* VPt3Se8 (P-3m1): PET-OMat-S (machine-learned potential) (remark: doubtful: it includes the strain energy of another functional's geometry) formation enthalpy -0.4 eV/atom
* cesium hexachloroiridate(IV) (#225): PBEsol magnetic moment 0.1 μB per atom
* MoCoSi (F-43m), (110) surface, 5.9 Å film: PBE workfunction 4.7 eV
* aluminum antimonide (#166), isolated sheet, 1 layer: optB88-vdW energy of cleavage 0.4 J/m²
* CrNbHfN$_3$ (#156): MACE-MPA-0 (machine-learned potential) single-crystal elastic constant C44 132.2 GPa, isotropic Poisson ratio (VRH) 0.319, isotropic aggregate V$_P$ 6.469 km s⁻¹, isotropic aggregate V$_S$ 3.338 km s⁻¹, elastic Debye temperature θ$_D$ 512.2 K
* Ag$_2$Y$_3$ (#127): MACE-MPA-0 (machine-learned potential) incompressibility 49 GPa
* Sb2Ge3O9 (P63/m), sheet, 1 layer: HSE06@PBE calculated E$_g$ 5.6 eV
* Al$_4$Ag$_3$ (#139): SevenNet-l3i5 (machine-learned potential) formation enthalpy 0.0 eV/atom
* AlNbTiC (#164), (11-20) surface plane, 6.1 Å film: PET-MAD-S 1.6 (machine-learned potential) surface energy 2.6 J/m²
* NiAs-type vanadium phosphide, (10-10) surface plane, 5.3 Å film: PBEsol surface energy 1.9 J/m²
* ZnCuO$_2$, (110) surface slab, about 8 Å thick ({110} on the underlying tetragonal axes), with Ge for the outermost Cu: PBEsol valence band maximum below the vacuum level 5.2 eV
* MoWS$_4$ (#164), neutral V$_{\mathrm{W}}$, 48-atom cell, from the pure elements: PET-OMAD-S+D3(BJ) (machine-learned potential) E$_{form}$ 6.2 eV
* Cu (Fm-3m), (001) surface, 10.7 Å film: r2SCAN (remark: doubtful: it includes the strain energy of another functional's geometry) surface energy 1.7 J/m² [measured: Cu (Fm-3m): mean surface energy 1.67 J/m² (near melting point)]
* CuAl3 (P4/mmm), (110) surface, 9.8 Å film: SevenNet-0 (machine-learned potential) surface energy 0.7 J/m²
* vanadium disilicide (#151), Bi$_{\mathrm{Si}}$, 1 in 18: PBE substitution energy E$_{sub}$ 3.6 eV
* NiMnGe (#194), Al$_{\mathrm{Ge}}$, under -2% of biaxial strain in the (0001) plane (on the ordered crystal's own axes), 25% Al: PBE cell length a 4.003 Å, c 5.319 Å, average distance from the impurity site to the 3 nearest atoms 2.311 Å, atomic volume change ΔΩ/Ω$_0$ -0.004 %
* lithium zinc germanate (#7), N$_{\mathrm{O}}$ (site 3 of 4), 6.25% N: PBEsol net magnetic moment of the simulation cell (spin only) 0.998 μ_B, maximum local spin moment 0.525 μ_B
* Ti$_3$HfO$_8$ (#21), neutral V$_{\mathrm{Ti}}$ (site 1 of 2), 36-atom cell: PBEsol net magnetic moment of the simulation cell (spin only) 4 μ_B, maximum local spin moment 0.731 μ_B
* ZnAl$_3$ (#221), Ni$_{\mathrm{Al}}$, 1 in 24: PBE cell length a 3.997 Å, average distance from the impurity site to the 12 nearest atoms 2.748 Å, atomic volume change ΔΩ/Ω$_0$ -2.049 %
* Al$_3$Co (#221), (111) surface plane, 8.7 Å film: MEAM (force field) surface energy 1.2 J/m²
* TiHfS$_4$ (#164), neutral Hf$_{\mathrm{i}}$, 24-atom cell: LDA maximum local spin moment 0.001 μ_B
* TaHf$_3$S$_3$Se$_5$ (#6), isolated sheet, 1 layer: MS2 calculated E$_g$ 0.0 eV
* zirconium monosilicide, (010) surface slab, about 10 Å thick, with Pd for the outermost Zr: revPBE mean density of states in a window of roughly ±0.2 eV centred on E$_F$ 0.445 states/eV per atom
* germanium monosulfide, isolated sheet: PBE valence band maximum below the vacuum level 5.1 eV
* SiGeO$_4$ (#4), (100) surface plane, 4.3 Å film: PBE valence band maximum below the vacuum level 8.0 eV
* Ge2Si3 (Cm), neutral Si vacancy (site 3 of 6), 30-atom cell, Si-rich: PBEsol E$_{form}$ 3.3 eV
* KO$_3$Br (#160), (11-20) surface plane, 12.1 Å film: PBE surface energy 0.1 J/m²
* KMnP (P4/nmm, #129), substitutional rubidium impurity at the potassium site, -1.5% equibiaxial strain parallel to (001), Rb doping level 12.5%: PBE (remark: not the ground state) cell length a 3.737 Å, c 10.91 Å, average distance from the impurity site to the 4 nearest atoms 3.381 Å, atomic volume change ΔΩ/Ω$_0$ 1.206 %
* SnSiGe$_2$ (#6), Sb$_{\mathrm{Ge}}$ (site 4 of 6), 8.33% Sb: r2SCAN cell length a 7.215 Å, b-axis length 4.160 Å, c 10.19 Å, average distance from the impurity site to the 4 nearest atoms 2.775 Å, atomic volume change ΔΩ/Ω$_0$ 2.263 %
* CsCl-type ruthenium monosilicide (#221), (110) surface plane, 6.2 Å film: PBEsol surface energy 2.0 J/m²
* tungsten disilicide, (001) surface slab, about 12 Å thick, with As for the outermost Si: r2SCAN mean density of states in a window of roughly ±0.2 eV centred on E$_F$ 0.640 states/eV per atom
* 2H-aluminum phosphide, (10-10) surface plane, 10.0 Å film: HSE06 CBM depth below vacuum 3.6 eV